First-principles data

Compound; Space group; System; Theory; Surface energy per unit area [J m⁻²]
Bi2 O1 Sr3(130) slab; Pbam; -; DFT-r2SCAN; 0.6
ordered ScGa0.5Al0.5(110) slab; Fm-3m; -; DFT-PBEsol; 1.3
Mn1 O6 Si2 Zn1(010) slab; C2/c; -; r2SCAN+U; 0.9
Ir7 Ru1(111) slab; Fm-3m; -; DFT-r2SCAN; 2.6
Cu1 Rh3 Ti2(001) slab; P4/mmm; -; DFT-r2SCAN; 2.1
Cd2 Se3 Zn1(010) slab; Imm2; -; DFT-r2SCAN; 0.4
Cu1 Nb1 Si1(110) slab; P4/nmm; -; DFT-r2SCAN; 2.1
gamma-TiAl; P4/mmm; (101) surface; DFT-r2SCAN; 1.8
Hf2 In1 Pd2(201) slab; P4/mbm; -; DFT-r2SCAN; 1.6
Pa1 Ru3 Sc3(001) slab; I4mm; -; DFT-r2SCAN; 0.8
Er3 In1 S6(100) slab; Pnnm; -; DFT-r2SCAN; 0.5
Co4 Fe1 Ni8(11-4) slab; C2/m; -; DFT-r2SCAN; 2.2